Simulation summary

crystal, space group, case, functional, remark, result, measured
Mg2AlO4, "I4/mmm, No. 139", -, RPA@r2SCAN, -, enthalpy of formation -2.50 eV atom⁻¹, -
ZrPdSi3, "P2/m, No. 10", -, PET-OMat-S (machine-learned potential), -, K0 133 GPa, -
CeIr3B, "Pm-3m, No. 221", -, SevenNet-l3i5 (machine-learned potential), -, lowest q = 0 optical phonon frequency ν_opt (minus sign if imaginary) -122.8 cm^-1, -
willemite-II Si3N4, "I-43d, No. 220", "+1.5% biaxial strain parallel to (001), zero out-of-plane strain", DFT (PBEsol), -, calculated bandgap 3.84 eV, unstrained Si3N4 (amorphous): band gap 5.0 eV (stoichiometric)
rock-salt TiC, "Fm-3m, No. 225", -, r2SCAN meta-GGA, -, calculated bandgap 0.00 eV, -
PbMoSe4, "P-1, No. 2", -, DFT (PBEsol), -, enthalpy of formation -0.33 eV atom⁻¹, -
YPt2NiGa4, "R-3m, No. 166", -, HSE03, -, electronic DOS in a window of about ±0.2 eV centered on the Fermi energy 0.337 states/eV per atom, -
ZnMn4Se2Te3, "I-4m2, No. 119", -, PBEsol+DMFT, -, calculated bandgap 1.83 eV, -
ScGa3Al3N7, "Cm, No. 8", uniaxial [010] strain of -3%, HSE06 hybrid DFT, -, calculated bandgap 3.91 eV, -
HfFe2Al, "Fm-3m, No. 225", uniaxial [110] strain of +2%, rVV10, -, magnetization M 0.23 Bohr magnetons per atom, -
PbCdSn2TeSe3, "C2, No. 5", -, r2SCAN meta-GGA, -, calculated bandgap 0.23 eV, -
Ta3Hg, "Pm-3n, No. 223", -, RPA@r2SCAN, doubtful: it includes the strain energy of another functional's geometry, enthalpy of formation 0.23 eV atom⁻¹, -
MoNb2AlC3, "R3m, No. 160", -, PET-OMat-S (machine-learned potential), -, C44 8.53 GPa; Poisson's ratio (Hill) 0.395, -
CsCrS2, "Immm, No. 71", spin-paired calculation, DFT (PBEsol), -, electronic DOS in a window of about ±0.4 eV centered on the Fermi energy 0.837 states/eV per atom; ΔE vs. ferromagnetic start 10.66 meV per Cr atom, -
chalcopyrite MgSiP2, -, -, LAK, -, harmonic average of the effective mass of holes over crystal directions 0.406 m0, -
Mn7Ga2O6, "C2/m, No. 12", -, PET-OMat-S (machine-learned potential), -, V/N 14.9 Å^3/atom, -
PbZn4S3Se2, "C2/m, No. 12", -, PET-OMAD-S (machine-learned potential), -, enthalpy of formation -0.48 eV atom⁻¹, -
CsMnFeO6, "P-31m, No. 162", -, MS0, not the ground state, electronic DOS in a window of about ±0.4 eV centered on the Fermi energy 0.456 states/eV per atom; electron spin polarization in an energy window around EF 40.41 %; maximum site-projected spin moment 2.106 μ_B, -
Ag2Li2TiS4, "I-42m, No. 121", -, WC, -, V/N 20.3 Å^3/atom, -
Ca3Ag2Sn, "P4/mmm, No. 123", -, HSE06 hybrid DFT, -, calculated bandgap 0.00 eV, -
KLaSn2O6, "P4/mmm, No. 123", uniaxial [100] strain of +1.2%, HSE06@PBE, -, calculated bandgap 3.08 eV, -
Ba4PtAg, "C2/m, No. 12", -, BEEF-vdW, -, electronic DOS in a window of about ±0.2 eV centered on the Fermi energy 0.819 states/eV per atom, -
CaPdMn, "Imma, No. 74", -, DFT (PBEsol), not the ground state, longitudinal wave velocity of the polycrystalline aggregate 4.657 km s⁻¹; transverse sound velocity vt of the polycrystalline aggregate 2.524 km s⁻¹; ΘD (elastic) 317.3 K, -
HfMnIrSn, "F-43m, No. 216", -, BLYP, -, G_VRH 81.59 GPa; Young's modulus (Voigt–Reuss–Hill average) 212.4 GPa; C11 282.6 GPa; C12 126.3 GPa; C44 83.95 GPa; Poisson's ratio (Hill) 0.302, -
wurtzite CdSe, P63mc, +2.4% uniaxial strain along [1-100], mBJ, -, conduction-band effective mass 0.17 m0, unstrained CdSe (P63mc): electron mass 0.13 m_e (mean value)
BaLiPt, "P4/nmm, No. 129", -, PET-MAD-S 1.6 (machine-learned potential), -, V/N 24.6 Å^3/atom, -
ScNbMnFe, "F-43m, No. 216", -, DFT (PBEsol), -, C12 106.6 GPa; C44 51.88 GPa; maximum site-projected spin moment 0.382 μ_B; Poisson's ratio (Hill) 0.327; longitudinal wave velocity of the polycrystalline aggregate 6.115 km s⁻¹; transverse sound velocity vt of the polycrystalline aggregate 3.102 km s⁻¹, -
As2SO2, "P1, No. 1", "P1-type order, 44% pairs of dissimilar atoms", SevenNet-l3i5+D3(BJ) (machine-learned potential), -, relative energy vs. C2 ordering -13.91 meV/atom, -
Fe3Se, Cmcm, -, r2SCAN meta-GGA, -, electronic DOS in a window of about ±0.2 eV centered on the Fermi energy 0.523 states/eV per atom; electron spin polarization in an energy window around EF -35.18 %; G_VRH 35.84 GPa; Young's modulus (Voigt–Reuss–Hill average) 95.99 GPa; maximum site-projected spin moment 3.012 μ_B; Poisson's ratio (Hill) 0.339, -
NiCu2, P-3m1, -, r2SCAN meta-GGA, -, V/N 11.1 Å^3/atom, -
LiCoN, "Pmn21, No. 31", -, SevenNet-0 (machine-learned potential), -, V/N 9.6 Å^3/atom, -
NiCu5, Cmmm, at 5 GPa, r2SCAN meta-GGA, -, V/N 10.9 Å^3/atom, -